Calculated properties

[r2SCAN+SOC] (110)-oriented AuPt₅ surface (P4/mmm), 7.9 Å thin film (remark: doubtful: it includes the strain energy of another functional's geometry): specific surface energy = 1.9 J m-2
[PET-MAD-S 1.6 (machine-learned potential)] SrMg2Rh (R3m), (11-20) surface, 9.2 Å film: specific surface energy = 0.8 J m-2
[TM] (110)-oriented Al₄PdSi surface (I4₁/amd), 8.4 Å thin film (remark: doubtful: it includes the strain energy of another functional's geometry): specific surface energy = 1.3 J m-2
[BEEF-vdW] (112̄0)-oriented ZnNiIrBa surface (R3m), 8.5 Å thin film (remark: doubtful: it includes the strain energy of another functional's geometry): specific surface energy = 1.0 J m-2
[rev-vdW-DF2] (101)-oriented Pd₅ZrCa₄ surface (P4/mmm), 10.1 Å thin film (remark: doubtful: it includes the strain energy of another functional's geometry): specific surface energy = 1.4 J m-2
[HSE] Mg2AgInSe4 (Cm), (010) surface, 8.5 Å film: specific surface energy = 0.3 J m-2
[SG4] (100)-oriented CuCs₂BrCl₆ surface (I4/mmm), 11.2 Å thin film (remark: doubtful: it includes the strain energy of another functional's geometry): specific surface energy = 0.1 J m-2
[GGA-PBEsol] (112̄0)-oriented Zn₂CuAg surface (R3̄m), 8.2 Å thin film: specific surface energy = 1.2 J m-2